HISS gives the B_Si-O_N associate in β-silicon nitride (N site surrounded by 3 Si atoms averaging 1.74 Å away, m_tot(q = -1) = 1 μB, m_tot(q = -2) = 0 μB, q = -2 not in its ground-state configuration) (remark: one charge is never the lowest (negative U); the pair isn't bound at some charges; such values missed their lab check) a vertical defect-to-conduction-band transition energy, initial charge -2 of 2.58 eV and a vertical optical emission energy, defect to valence band, charge -2 before capture of 4.04 eV.
rev-vdW-DF2 predicts that the reaction HfCp2Cl* → HfCp2* + Cl* on Hf/N-terminated HfN(100) has a TS Hf···Cl distance (bond cleavage) of 3.31 Å, a magnitude of the TS imaginary frequency with the slab atoms held fixed of 78 cm⁻¹, a net Bader charge on the adsorbate in the activated complex of -1.17 e and a ZPE correction to the forward barrier of 0.02 eV.
LAK on r²SCAN geometries gives an In atom (bonded to 5 O; to 6 O without the defect; 2.17 Å from the defect) at an O vacancy (charge +2; the missing O was bonded to 3 In; nearest metals In at 2.2 Å, In at 2.3 Å, In at 2.5 Å, In at 3.4 Å and In at 3.4 Å) in amorphous InGaO_x (In/Ga = 2/1) (remark: such values missed their lab check, which had only other elements; a learned potential made the glass) a ¹¹⁵In C_Q of -215 MHz.
r²SCAN+rVV10 gives one CH4 molecule in amorphous GeSe₂ network (at the transition state in the bottleneck of one simulation cell, centered 2.13 Å from the nearest atom of the unperturbed glass, shortest contact H···Se 2.56 Å) (remark: a learned potential made the glass) a rigid-host harmonic frequency ω of guest mode 13 (in descending order of frequency) of 200 cm⁻¹ and a rigid-host harmonic frequency ω of guest mode 14 (in descending order of frequency) of 180 cm⁻¹.
LAK on r²SCAN geometries predicts that an O atom (bonded to 2 In and 2 Zn; 3.57 Å from the defect) at an O vacancy (charge 0; the missing O was bonded to 3 In; nearest metals In at 1.9 Å, In at 2.0 Å, In at 2.6 Å, Ga at 2.7 Å and Ga at 3.2 Å) in amorphous In-Ga-Zn oxide (In:Ga:Zn = 2:1:3) (remark: such values missed their lab check; a learned potential made the glass) has an electric quadrupole coupling constant C_Q of the O-17 nucleus of -1.67 MHz.
DLPNO-CCSD(T)/CBS//B3LYP-D4 plus ωB97M-V/SMD solvation predicts that Si–Si bond rupture in aqueous medium with HF as the etching species (silicon represented by the cluster SiH(SiH₃)₂–SiH₃) (adduct-free direct pathway, 1 M etchant, 2 added explicit waters) (remark: this method missed its lab check) has an effective activation Gibbs energy at 25 °C (maximum rise above the lowest preceding minimum, reactants included) of 154.6 kJ mol⁻¹ and a decadic logarithm of the Eyring–Polanyi rate per bond in s⁻¹ at 25 °C with etchant at 1 mol dm⁻³ of -14.3.
PBEsol predicts that the band of the Zr-O stretch of OH bonded to Zr (mixed with the motion of the slab's own bonds; one mode per cell) at the reacting site after the step Zr-O-H* + HfCl4 → Zr-O-HfCl3* + HCl (earlier: ZrCl4 binds at O-H and loses Cl as HCl, then H2O replaces the grafted group's Cl with OH, releasing HCl (three times)) on α-cristobalite SiO2(101) with 4.9 single silanols per nm² (1.6 nm² cell) (remark: not checked against measurements; the product may have lower forms; less sure, as it couples to atoms that were held; rough, from few k-points) has an IR intensity per cell summed over both in-plane directions of 180 km/mol.
HSE06 gives the Al_Si-B_Si associate in sinoite (disilicon dinitride oxide) (charge -1, spin 1/2, about C1 symmetry, nucleus: O with 1 B at 1.46 Å and 1 Si at 1.61 Å, 2.42 Å from the atom with the most spin) a p contribution to the site's PAW-sphere spin magnetisation of 0.032 electrons.
ωB97X-D3(BJ) gives the gas-phase oxidative addition Ir(hfac)(CO) + CH4 → IrH(hfac)(CH3)(CO) (hfac: hexafluoroacetylacetonate) a Hirshfeld charge q_Ir in reactant 1 of 0.16 e, a length of the reacting C–H bond in the second reactant of 1.10 Å, a MBO of the reacting C–H bond in reactant 2 of 1.00 and a Hirshfeld charge on C in the second reactant of -0.17 e.
r²SCAN+rVV10 gives a C atom (bonded to H and 2 C, and to Ta of the surface; C-C 1.47 to 1.57 Å, C-surface Ta 2.28 Å) of intact adsorbed MgCp2 on bare cubic TaN(100), distorted (coverage 0.65 per nm²) (remark: the thin slab distorts; the surface is metastable, as it has a lower form; partly dissociated, with a bond stretched by over 18%) a r(C-H) of 1.10 Å and a height h above the top non-H atom of the adsorbate-free slab of 1.5 Å.
harmonic transition-state theory on optB88-vdW//rev-vdW-DF2 gives Ir(acac)3(ads) → Ir(CH₃C(O)CC(CH₃)O)(acac)2(ads) + H(ads) on NH-precovered Ir(211) (5.5 NH/nm²) (1.82 nm² cell, acac: acetylacetonate) (remark: the same calculation in rev-vdW-DF2 missed its lab check on clean surfaces' barriers; the layer rearranges into a higher form than its reference, and a lower one may exist; the search may have missed a lower arrangement of the layer; any barrier to entering the layer is left out; may be too fast, as any rise to the separated fragments isn't counted) a log10 γ (reaction probability per gas-phase collision with the surface, no blocking by the layer, 300 °C) of -3.1.
r²SCAN+rVV10 gives a surface O atom (bonded to H and Ge, and to In of the adsorbate; 0.3 Å above the adsorbate-free surface's top heavy atom) beside reacted InMe3 (split into C2H6In (on O) and CH3 (on Ge)) on (2×1)-reconstructed Ge(100) surface with one Ge–OH and one Ge–H per dimer, all Ge–OH on the same side of the row (adsorption density 0.78 nm⁻²) (remark: other products may be lower) a r(O-H) of 0.96 Å, a r(O-Ge) of 1.89 Å and an O–In bond length to the adsorbate of 2.29 Å.
LAK on r²SCAN geometries predicts that an H atom (neighbours In at 1.74 Å (which has 4 O), In at 1.96 Å (6 O); nearest O at 2.51 and 2.53 Å) at interstitial H (charge -1; as H on metal; nearest metals In at 1.7 Å, In at 2.0 Å, In at 3.1 Å, In at 3.5 Å and Ga at 3.7 Å) in amorphous multicomponent oxide with In, Ga and Zn cations in a mole ratio of 10:1:1 (remark: such values missed their lab check, which had only other elements; a learned potential made the glass; usually not the lowest form at this charge) has a C_Q (e²qQ/h) of ²H of 0.089 MHz and an EFG tensor asymmetry of 0.10.
r²SCAN+rVV10 predicts that the band of the Si-Cl stretch of Cl bonded to Si (one mode per cell) at the reacting site after the step SiHCl3(g) → SiHCl2* + Cl* (at the two atoms of one dimer (bare Si and bare Si)) on otherwise Cl-covered Si(001)-2×1 (2.4 nm² cell) (remark: the product may have lower forms) has an average length of the bonds undergoing the stretching vibration of 2.063 Å and a Cartesian interatomic force constant along the bond of 14.3 eV/Å².
LAK on r²SCAN geometries gives a Zn atom (neighbours O at 1.88, 1.93, 1.99 and 2.11 Å; nearest metal Ga at 3.14 Å; 2.43 Å from the defect) at interstitial H (charge +1; as a hydroxyl; nearest metals Zn at 2.4 Å, In at 2.5 Å, Zn at 2.7 Å, In at 2.8 Å and Ga at 2.8 Å) in amorphous multicomponent oxide with In, Ga and Zn cations in a mole ratio of 3:1:2 (remark: such values missed their lab check; a learned potential made the glass) a ⁶⁷Zn C_Q of 25.1 MHz and an EFG tensor asymmetry of 0.45.
PBEsol on HSE06 geometries gives Ir on Al's site in wurtzite AlN in P63mc (charge +1, spin 1/2, about C1 symmetry, nucleus: N with 3 Al at 1.89 to 1.92 Å and 1 Ir at 1.98 Å, 1.98 Å from the atom with the most spin) an a_iso(¹⁴N) of 0.84 MHz, a nitrogen-14 anisotropic hyperfine parameter (A∥ − a)/2 of 4.59 MHz, a ¹⁴N nuclear quadrupole coupling constant of 3.34 MHz and a Voronoi spin population of the atom of 0.089 electrons.
r²SCAN+rVV10 gives a surface Co atom (bonded to 9 Co, and to O of the adsorbate; 0.1 Å above the adsorbate-free surface's top heavy atom; one of 2 alike) beside the adsorbed product of the step OMe* → O* + CH3* (earlier: OMe is adsorbed alone) on adsorbate-free Co(0001) (adsorption density 1.19 nm⁻²) (remark: the product may have lower forms) a minimum Co–Co bond length of 2.43 Å, an upper end of the Co–Co bond-length range of 2.56 Å and a Co–O bond length to the adsorbate of 1.84 Å.
r²SCAN+rVV10 predicts that C_S + C_S (top–bottom nearest neighbors) in MoS₂ (2H, free-standing monolayer) (remark: not checked against measurements) has a formation energy when neutral (from graphite and α-S) of 7.24 eV.
r²SCAN + T-matrix and Boltzmann transport predicts that Cu_Hf in monoclinic hafnium oxide (charge state -2, 1 unpaired electron, off-centre Cu, no phonon scattering by free carriers, 1×10^20 cm^-3 defects, averaged over crystal directions) (remark: this method missed its lab check on dopants that give free carriers; leaves out scattering by the defect's spin or reorientation; the host's anharmonic force constants fit less well than usual) has a κ_lat at room temperature with the defects modeled as pure mass disorder of 12.4 W/m·K.
r2SCAN predicts that V_In near the interface of coherently strained In₀.₅Ga₀.₅As on InP(001) (distance into InP from interface 1: 0.8 Å, first coordination shell of 2 As and 2 P) (remark: one site in one model; the defect moves or rebonds away from this site; a broken-symmetry spin state; the same calculation in HSE06 missed its lab check) has a defect effective U parameter centered on charge state -1 of -0.20 eV.
optB88-vdW//rev-vdW-DF2 gives W(CH₃)₆(ads) → W(CH₂)(CH₃)₅(ads) + H(ads) on WSi₂(112) (tetragonal, Si termination, W precoverage 18.5 nm⁻²) (periodic surface cell of 1.24 square nanometres) (remark: the same calculation in rev-vdW-DF2 missed its lab check on clean surfaces' barriers; the layer is metastable; only an estimate, as no saddle converged; further bonds break past the saddle) an Ea,app (from the gas-phase reactant) of -4.44 eV.
HSE06 predicts that Nb on Zr's site next to interstitial F in monoclinic ZrO2 in P21/c (charge +1, spin 1/2, about C1 symmetry, nucleus: F with 2 O at 2.11 to 2.36 Å and 3 Zr at 2.25 to 2.44 Å, part of the defect, 2.11 Å from the atom with the most spin) (remark: a lower, rearranged state exists) has a Voronoi spin population of the atom of 0.088 electrons, an atomic s spin population ρs (PAW sphere) of 0.004 electrons and a p contribution to the site's PAW-sphere spin magnetisation of 0.082 electrons.
CCSD(T) with measured sublimation enthalpies predicts that the reaction 1/2 [Cu(Me-amd)]2(g) + 5/2 H2O2(g) → Cu(s) + CH3NC(CH3)NCO(g) + 4 H2O(g) (Me-amd: N,N'-dimethylacetamidinate) has a reaction enthalpy at 298 K of -7.44 eV.
r2SCAN gives Pd at the Σ7 (321)[1̄11] symmetric tilt grain boundary in bcc Mo (most stable solute configuration, Γ = 1/0.93 atoms/nm²) a nearest Mo neighbor distance of the Pd solute of 2.54 Å, a Bader partial charge of the Pd impurity atom of -1.00 e and a Voronoi volume of the Pd solute of 15.6 Å3.
HSE06 gives an interstitial H atom near the interface of a HfO₂ layer on Si(001) (0.5 Å into the Si from interface 2, the lower (001) face of Si against HfO2, bonded to 1 O at charge +1, bonded to 2 Hf at charge -1) (remark: one site in one model; one charge is only metastable; its depth differs with its charge; this method missed its lab check; includes rebonding) a vertical charge transition level above the Si VBM (charge 0 → +1) of -0.06 eV, a relaxation energy after the vertical transition from charge 0 to +1 of 2.37 eV and a mass-weighted distortion ΔQ (+1/0) of 6.3 amu^½ Å.
HSE06 on r²SCAN geometries predicts that an O atom (bonded to 2 In and 2 Zn; 2.89 Å from the defect) at an O vacancy holding two H (charge 0; as two H on metals; the missing O was bonded to 3 In and 1 Zn; nearest metals In at 1.7 Å, Zn at 2.3 Å, In at 2.4 Å, In at 2.7 Å and In at 3.6 Å) in amorphous InZnO_x (In/Zn = 1/3) (remark: such values missed their lab check; a learned potential made the glass) has an electric quadrupole coupling constant C_Q of the O-17 nucleus of 2.72 MHz.
r²SCAN+rVV10 gives a single rhenium adatom supported on monolayer SnS₂ in the 1T phase (remark: this method missed its lab check on metal adatoms; a lower site may have been missed; may depend on the cell and k-mesh; one such structure, met by chance) a ΔE_ads relative to the free atom, after incorporation into or rearrangement of the surface of -5.244 eV.
r²SCAN+rVV10 predicts that Fe-for-B substitution in a suspended h-BN monolayer (remark: depends on the cell's size; not checked against measurements) has a defect formation energy (DFE) at q = 0 vs. Fe(bcc) and B(α) of 6.12 eV.
HSE06 gives Au migration by the interstitial mechanism in zinc-blende AlAs in F-43m (path: the lowest for long-range travel, charge +1) (remark: a rival form or path lies close; not checked against measurements) a migration volume ΔVm = ∂Em/∂P of -3.5 Å3, a rate of change of the diffusion barrier with equibiaxial tensile strain in the (001) plane of 17 meV/%, a lower limit over orientations of the slope of hopping barrier versus tensile strain, uniaxial loading along [110] of 6 meV/% and a maximum strain derivative of the migration barrier over orientations, uniaxial stress along [110] (tensile strain positive) of 11 meV/%.
HSE06 (relaxed in HSE06) gives interstitial H in amorphous In-Ga-Mg-O with an In:Ga:Mg atomic ratio of 1:1:1 (averaged over sites) (remark: a learned potential made the glass; probably too shallow; leaves out levels buried in the valence band, so may be too shallow) a filled Kohn-Sham level of H relative to the conduction band minimum, charge -1 of -2.47 eV.
rev-vdW-DF2//r²SCAN+rVV10 gives the reaction NH2* → NH* + H* (ligand's decomposition on a metal; following NH3 → NH2* + H) on bare Ta(110) (1.23 nm² cell) (remark: not checked against measurements) a forward activation energy of 0.19 eV and an activation energy for the back reaction of 1.75 eV.
r2SCAN predicts that an O atom (bonded to 2 In and 2 Ga; to 1 In and 2 Ga without the defect; 2.56 Å from the defect) at an O vacancy holding one H (charge -1; as H on metal; the missing O was bonded to 1 In, 1 Ga and 1 Zn; nearest metals In at 1.9 Å, Ga at 2.0 Å, Zn at 2.4 Å, In at 2.5 Å and Ga at 3.0 Å) in amorphous multicomponent oxide with In, Ga and Zn cations in a mole ratio of 3:2:1 (remark: such values missed their lab check; a learned potential made the glass; it may ionize in a larger cell; metals trap two of the electrons, and in HSE06 such forms are almost never as stable as charge +1; includes a lasting rearrangement of the glass) has an electric quadrupole coupling constant C_Q of the O-17 nucleus of 1.54 MHz and an EFG tensor asymmetry of 0.81.